DFT results

Q: What does DFT (r2SCAN) give for a Si dangling bond (backed by three O) with added CH3 near the interface of SiO2 on the polar faces of 4H-SiC (4.6 Å into the amorphous SiO2 from interface 1, the Si face, (0001), of 4H-SiC against SiO2) (remark: one site in one model; this method missed its lab check)?
A: The length of the C-H bond, charge 0 is 1.085 Å, the harmonic ν(C-H) at charge state 0 is 3148 cm-1, the anharmonic C-H stretch wavenumber, charge state 0 is 3035 cm-1, the C-D stretch frequency in the harmonic approximation, charge state 0 is 2311 cm-1 and the anharmonic stretch wavenumber of the C-D bond, charge 0 is 2250 cm-1.

Task: estimate the DFT (r2SCAN) result for a Si dangling bond (backed by two O and one Si) with added CH3 near the interface of SiO2 on Si(110) (1.4 Å into the a-SiO2 from interface 1) (remark: one site in one model; this method missed its lab check).
Answer: length of the C-H bond, charge 0 1.089 Å, harmonic ν(C-H) at charge state 0 3106 cm-1, anharmonic C-H stretch wavenumber, charge state 0 2990 cm-1, C-D stretch frequency in the harmonic approximation, charge state 0 2280 cm-1 and anharmonic stretch wavenumber of the C-D bond, charge 0 2218 cm-1